Computed values

r²SCAN predicts that a Zn atom (bonded to 4 O; 3.01 Å from the defect) at interstitial H (charge -1; as H on metal; nearest metals Zn at 1.6 Å, In at 1.8 Å, Ga at 2.5 Å, Zn at 3.0 Å and In at 3.2 Å) in InGaZnO4 quenched into the amorphous state at 270 K ps⁻¹ (remark: not checked against measurements; a learned potential made the glass; usually not the lowest form at this charge; without the cell's charged background, about 0.2 eV higher per unit of positive charge; with the core hole its sign may differ) has a Zn 1s BE shift (initial state only) vs. mean Zn BE of the defect-free film of -0.21 eV and an initial-state ΔBE(Zn 1s) vs. the same atom without the defect of -0.09 eV.
HSE06 on r²SCAN+rVV10 geometries gives halite-type GaN with scandium replacing 37.5% of the host cations (unstressed, disorder represented by a single Ga30Sc18N48 quasirandom cell) (remark: this method missed its lab check) a calculated bandgap (counting any defect levels) of 2.83 eV.
r²SCAN+rVV10 gives one Kr atom in ZrO2 glass (most favorable site in one cell, center to nearest glass atom 2.1 Å before insertion, shortest contact after insertion 2.70 Å for Kr–O, no thermal motion) (remark: a learned potential made the glass; bonds of the glass change) a QTAIM charge of Kr of -0.01 e, a maximum atomic displacement of the glass of 0.69 angstrom and a strain energy E_strain of the host glass of 0.76 eV.
transition-state theory with Eckart tunneling on ωB97M-V//ωB97X-D3(BJ) predicts that the reaction of BBr3 with N2H4 to form BBr2NHNH2 and HBr in the gas phase (remark: this method missed its lab check on rates; overstated, as the saddle lies below the reactants) has a base-10 logarithm of the high-pressure-limit probability of reaction per collision at 100 °C of -2.6, a base-10 logarithm of the high-pressure-limit probability of reaction per collision at 200 °C of -3.1, a base-10 logarithm of the high-pressure-limit probability of reaction per collision at 300 °C of -3.4 and a base-10 logarithm of the high-pressure-limit probability of reaction per collision at 400 °C of -3.7.